Calculated properties

DFT-r2SCAN run on TaNiIr in Pnma finished: density = 16.71 g/cm3, energy relative to competing phases = 34 meV/atom, cohesive energy per atom = 7.09 eV per atom, total density of states (TDOS) at EF = 0.52 per eV per atom
DFT-r2SCAN run on LaRu2Sn2 in P4/nmm, tetragonal, (100) facet finished: E_vac − EF = 3.96 eV
DFT-HSE06 run on MnGe2O5 in Pnma, orthorhombic finished: site magnetic moment (max.) = 4.15 μ_B, magnetisation μ0M = 0.00 T, magnetic energy difference ΔE = E_other − EFM (lowest-energy other order) = -28 meV per magnetic atom
r2SCAN+U run on Lu2Mo2O7 in I4_1/a, tetragonal finished: incompressibility = 201 GPa
Boltzmann equation in PET-MAD, on a structure that the potential relaxed and DFT didn't run on NiPdO2 in Pmmm, temperature: 300 finished: Tr(κL)/3 at room temperature (BTE, ML interatomic potential) = 109.24 W/mK, highest principal lattice thermal conductivity at room temperature from the Peierls–Boltzmann equation with a machine-learned force field = 129.80 W/mK, smallest eigenvalue of κ_lat (ML potential, phonon BTE, T = 300 K) = 94.96 W/mK, anisotropy factor κ_lat(max)/κ_lat(min) at room temperature from the BTE with MLIP force constants = 1.37, MLIP-BTE average κ_lat at room temperature with no isotope scattering = 126.14 W/mK, avg. phonon linewidth/frequency (300 K, BTE, ML potential) = 0.40 %
HSE06+MBD-FI run on tungstenite (WS2) in P6_3/mmc, hexagonal, scheme: MBD-FI, parts: layers finished: E_exf (HSE06+MBD-FI) = 18.5 meV/Å^2
DFT-PBEsol run on Nb2Si3Sb in P4mm, tetragonal finished: total magnetic moment per atom = 0.00 μB/atom
Meep, on r2SCAN with the gap of HSE06 run on TlLaSn3Se5 in R3m finished: WGP extinction ratio at 365 nm = 43.3 dB, TM transmittance of the wire-grid polarizer at 365 nm = 62 %
Boltzmann equation in r2SCAN, with Co's mass set to 27 run on CoBO3 in R-3c, temperature: 300, mass of: Co, mass: 27.0 finished: relative coherence contribution to the lattice thermal conductivity at room temperature (BTE, r2SCAN, one element's mass changed) = 0.60 %, four-phonon contribution to the total scattering rate of heat-carrying phonons at room temperature with one element's mass modified (BTE, r2SCAN) = 2.7 %, phonon MFP at 50% κL accumulation at room temperature from the r2SCAN BTE with the atomic mass of one element modified = 70.2 nm, κL along a at room temperature (BTE, r2SCAN, one element's mass modified) = 80.28 W/mK, phonon thermal conductivity along the b axis at room temperature from r²SCAN Boltzmann transport calculations with the mass of one atomic species modified = 80.28 W/mK, c-axis lattice thermal conductivity at room temperature from the Boltzmann transport equation in r2SCAN with the atomic mass of one element altered = 78.54 W/mK
optB86b-vdW run on Li2H in R-3m, rhombohedral finished: E_form = -0.27 eV per atom
DFT-r2SCAN run on Si7N9 in P2_1/m, monoclinic finished: density = 2.94 g/cm3, energy relative to competing phases = 76 meV/atom, cohesive energy per atom = 5.92 eV per atom
r2SCAN+rVV10 run on Nd2O2(SO4) in C2/c, monoclinic, (310) facet (remark: 4f levels left out) finished: ionization potential = 6.51 eV
DFT-r2SCAN run on Fr2Cs2Se in R-3m, rhombohedral finished: atomic volume = 75.5 Å³/atom
DFT-r2SCAN run on CsCuTe2SeS in P2_12_12_1, orthorhombic finished: density = 4.72 g/cm3, energy relative to competing phases = 48 meV/atom, cohesive energy per atom = 2.91 eV per atom
r2SCAN+U run on Gd2CuTiO6 in P2_1/c, monoclinic finished: incompressibility = 169 GPa
r2SCAN, intrinsic part, bands filled at 300 K run on Ta12C7N in R3 finished: intrinsic spin Hall conductivity calculated with r²SCAN = -708 ħ/e S/cm, SHC for spin along the spin-current direction (r2SCAN) = 423 ħ/e S/cm
DFT-r2SCAN run on Ta9Ir8AuGa2Ge7 in Imm2, orthorhombic finished: incompressibility = 208 GPa
DFT-r2SCAN run on ZrMo6S8 in P-1, triclinic finished: G = 44 GPa, tensile modulus = 109 GPa
DFT-r2SCAN run on Ti2TcFe in Fm-3m, cubic finished: E_form = -0.37 eV per atom
r2SCAN+rVV10 run on Sr2HfSi2O8 in R-3m finished: density = 5.74 g/cm3, energy relative to competing phases = 230 meV/atom, cohesive energy per atom = 6.51 eV per atom
DFT-r2SCAN run on Ac4Si3 in I-43d, cubic finished: incompressibility = 45 GPa
DFT-r2SCAN run on GaN in P42/mnm finished: ε∞ (r2SCAN) = 5.28 [measured: GaN (wurtzite, P63mc): electronic permittivity = 5.35 (high-frequency)]
r2SCAN+rVV10 run on VRhGe in F-43m, cubic finished: density = 7.95 g/cm3, energy relative to competing phases = 57 meV/atom, cohesive energy per atom = 5.42 eV per atom
DFT-r2SCAN run on Cu2AgSnP7 in P2_1/m, monoclinic finished: E_form = -0.12 eV per atom
DFT-r2SCAN run on CdGeP2 in Pna2_1, orthorhombic finished: E_form = -0.17 eV per atom [measured: CdGeP2 (I-42d): formation enthalpy = -97.2 kJ/mol]
r2SCANh run on LiHfO(AsO4) in Pnma, orthorhombic (remark: without LO-TO splitting) finished: highest optical phonon frequency at Γ = 968 cm^-1
DFT-r2SCAN run on PbPt2O6 in Pbcn finished: E_form = -0.68 eV per atom
DFT-r2SCAN run on GdFeO3-type BiRhO3 finished: density = 9.81 g/cm3, energy relative to competing phases = 25 meV/atom, cohesive energy per atom = 4.30 eV per atom
r2SCAN+rVV10 run on CuInGe2N4 in I-4, tetragonal, (213) facet finished: surface energy = 2.11 J/m^2
r2SCAN+rVV10 run on BaNiC2 in P4_1, tetragonal finished: atomic volume = 15.4 Å³/atom
DFT-r2SCAN run on AgGaGeSiP4 in I-4, tetragonal, carriers: holes, per-atom: 0.1 finished: superconducting critical temperature Tc at a hole concentration of 0.1 per atom in r2SCAN = 7.8 K, Tc (anisotropic, r2SCAN, 0.1 holes/atom) = 8.4 K, r2SCAN electron-phonon coupling constant λ at a doping of 0.1 holes per atom = 0.83, r2SCAN ωln for hole doping of 0.1 per atom = 14.4 meV
r2SCAN+rVV10 run on Ga3AsS3 in Cm, monoclinic finished: atomic volume = 21.4 Å³/atom